| Formula | Case | Method | Remark | Result |
|---|---|---|---|---|
| amorphous In-Ga oxide (In:Ga = 3:1) | O atom (bonded to 4 In at 2.19 to 2.36 Å), defect-free, quenched sample 6 | HSE06 on r2SCAN geometries | such values missed their lab check; a learned potential made the glass | quadrupole coupling C_Q of ¹⁷O -2.92 MHz |
| amorphous In-Ga-Zn oxide (In:Ga:Zn = 3:1:1) | O atom (bonded to 2 In, 1 Ga and 1 Zn; 3.18 Å from the defect) at an O vacancy holding two H (charge +2; as one H on metal and a hydroxyl; the missing O was bonded to 1 In and 2 Ga; nearest metals Ga at 1.9 Å, Ga at 2.2 Å, In at 2.8 Å, In at 3.4 Å and In at 3.5 Å) | HSE06 on r2SCAN geometries | such values missed their lab check; a learned potential made the glass | quadrupole coupling C_Q of ¹⁷O 3.45 MHz |
| amorphous mixed oxide of indium, gallium and zinc in the atomic proportions 3:2:1 | O atom (bonded to 2 In and 1 Ga at 1.93 to 2.16 Å), pristine structure from quench run 4 | r2SCAN | such values missed their lab check; a learned potential made the glass; the sign means little, as η is near 1 | quadrupole coupling C_Q of ¹⁷O 3.86 MHz; field-gradient asymmetry η 0.96 |
| amorphous In-Ga oxide (In:Ga = 2:1) | O atom (bonded to 4 In; 3.03 Å from the defect) at an O vacancy with one H 4.3 Å away (charge -1; as H on metal; the missing O was bonded to 2 In and 1 Ga; the metals nearest to the vacant site are In at 1.8 Å, In at 2.0 Å, In at 2.2 Å, In at 2.3 Å and In at 3.8 Å) | r2SCAN | such values missed their lab check; a learned potential made the glass; it may ionize in a larger cell; metals trap two of the electrons, and in HSE06 such forms are almost never as stable as charge +1 | quadrupole coupling C_Q of ¹⁷O 1.78 MHz; field-gradient asymmetry η 0.75 |
| amorphous InGaO_x (In/Ga = 1/5) | O atom (bonded to 3 Ga at 1.89 to 1.94 Å), pristine structure from quench run 5 | HSE06 on r2SCAN geometries | such values missed their lab check; a learned potential made the glass | quadrupole coupling C_Q of ¹⁷O 3.98 MHz |
| amorphous mixed oxide of indium, gallium and zinc in the atomic proportions 1:2:1 | O atom (bonded to 2 In and 1 Ga; 3.08 Å from the defect) at an O vacancy (charge +2; the missing O was bonded to 2 In and 1 Ga; nearest metals Ga at 2.4 Å, In at 2.4 Å, In at 2.4 Å, Zn at 3.0 Å and In at 3.6 Å) | HSE06 on r2SCAN geometries | such values missed their lab check; a learned potential made the glass | quadrupole coupling C_Q of ¹⁷O 6.88 MHz |
| amorphous mixed oxide of indium, gallium and zinc in the atomic proportions 3:1:2 | O atom (bonded to 2 In and 2 Zn; 3.84 Å from the defect) at interstitial H (charge +1; as a hydroxyl; nearest metals In at 2.5 Å, Ga at 2.5 Å, In at 2.6 Å, In at 2.7 Å and Zn at 2.8 Å) | r2SCAN | such values missed their lab check; a learned potential made the glass | quadrupole coupling C_Q of ¹⁷O -2.33 MHz; field-gradient asymmetry η 0.24 |
| amorphous mixed oxide of indium, gallium and zinc in the atomic proportions 1:4:1 | O atom (bonded to 1 In, 1 Ga and 1 Zn; 3.26 Å from the defect) at an O vacancy holding one H (charge -1; as H on metal; the missing O was bonded to 1 In, 2 Ga and 1 Zn; nearest metals Zn at 2.1 Å, In at 2.2 Å, Ga at 2.2 Å, Ga at 2.8 Å and Zn at 3.1 Å) | HSE06 on r2SCAN geometries | such values missed their lab check; a learned potential made the glass; it may ionize in a larger cell; metals trap two of the electrons, and in HSE06 such forms are almost never as stable as charge +1 | quadrupole coupling C_Q of ¹⁷O 4.54 MHz |
| amorphous InGaO_x (In/Ga = 1/1) | O atom (bonded to 1 In and 2 Ga; 3.75 Å from the defect) at an O vacancy (charge +2; the missing O was bonded to 3 In; nearest metals In at 2.7 Å, In at 2.7 Å, Ga at 2.8 Å, In at 2.9 Å and In at 3.2 Å) | LAK on r2SCAN geometries | such values missed their lab check; a learned potential made the glass | quadrupole coupling C_Q of ¹⁷O 5.61 MHz |
| InGaZnO₄ (amorphous) | O atom (bonded to 1 In, 2 Ga and 1 Zn; 2.49 Å from the defect) at an O vacancy with one H 4.1 Å away (charge -1; as H on metal; the missing O was bonded to 2 Ga and 1 Zn; the metals nearest to the vacant site are In at 2.0 Å, In at 2.1 Å, In at 2.4 Å, Ga at 2.8 Å and Ga at 3.5 Å) | HSE06 on r2SCAN geometries | such values missed their lab check; a learned potential made the glass; it may ionize in a larger cell; metals trap two of the electrons, and in HSE06 such forms are almost never as stable as charge +1 | quadrupole coupling C_Q of ¹⁷O 1.66 MHz |
| amorphous mixed oxide of indium, gallium and zinc in the atomic proportions 2:3:1 | O atom (bonded to 3 In; 3.86 Å from the defect) at an O vacancy holding two H (charge 0; as two H on metals; the missing O was bonded to 1 In and 2 Ga; nearest metals Ga at 2.0 Å, In at 2.1 Å, Ga at 2.5 Å, In at 3.0 Å and Ga at 3.4 Å) | HSE06 on r2SCAN geometries | such values missed their lab check; a learned potential made the glass | quadrupole coupling C_Q of ¹⁷O 5.14 MHz |
| amorphous mixed oxide of indium, gallium and zinc in the atomic proportions 1:1:4 | O atom (bonded to 2 Ga and 1 Zn; 2.41 Å from the defect) at an O vacancy (charge +2; the missing O was bonded to 1 In, 1 Ga and 2 Zn; nearest metals Zn at 2.1 Å, Zn at 2.3 Å, Ga at 2.3 Å, In at 2.6 Å and Ga at 2.9 Å) | r2SCAN | such values missed their lab check; a learned potential made the glass | quadrupole coupling C_Q of ¹⁷O 4.58 MHz; field-gradient asymmetry η 0.68 |
| amorphous InZnO_x (In/Zn = 5/1) | O atom (bonded to 2 In and 2 Zn; 3.39 Å from the defect) at interstitial H (charge +1; as a hydroxyl; nearest metals In at 2.4 Å, In at 2.6 Å, Zn at 2.8 Å, In at 2.8 Å and In at 2.8 Å) | r2SCAN | such values missed their lab check; a learned potential made the glass | quadrupole coupling C_Q of ¹⁷O 2.19 MHz; field-gradient asymmetry η 0.80 |
| amorphous In-Ga-Zn oxide (In:Ga:Zn = 2:1:3) | O atom (bonded to 2 In and 1 Ga; 2.83 Å from the defect) at an O vacancy with two H 3.6 and 3.9 Å away (charge +2; as one H on metal and a hydroxyl; the missing O was bonded to 1 In and 3 Zn; the metals nearest to the vacant site are Zn at 1.7 Å, Zn at 2.2 Å, Zn at 2.2 Å, In at 2.5 Å and Zn at 3.0 Å) | r2SCAN | such values missed their lab check; a learned potential made the glass | quadrupole coupling C_Q of ¹⁷O 2.99 MHz; field-gradient asymmetry η 0.69 |
| amorphous GaZnO_x (Ga/Zn = 1/5) | O atom (bonded to 4 Zn; 3.72 Å from the defect) (the higher in coupling of 2 such) at an O vacancy (charge +2; the missing O was bonded to 2 Ga and 1 Zn; nearest metals Ga at 2.1 Å, Zn at 2.6 Å, Zn at 3.0 Å, Ga at 3.3 Å and Zn at 3.4 Å) | LAK on r2SCAN geometries | such values missed their lab check; a learned potential made the glass; the sign means little, as η is near 1 | quadrupole coupling C_Q of ¹⁷O -2.44 MHz |
| amorphous Ga-Zn oxide (Ga:Zn = 1:1) | O atom (bonded to 1 Ga and 2 Zn; 2.82 Å from the defect) at an O vacancy holding two H (charge 0; as two H on metals; the missing O was bonded to 2 Ga and 1 Zn; nearest metals Ga at 1.7 Å, Ga at 2.9 Å, Ga at 3.1 Å, Zn at 3.6 Å and Ga at 3.7 Å) | r2SCAN | such values missed their lab check; a learned potential made the glass; includes a lasting rearrangement of the glass | quadrupole coupling C_Q of ¹⁷O 5.26 MHz; field-gradient asymmetry η 0.36 |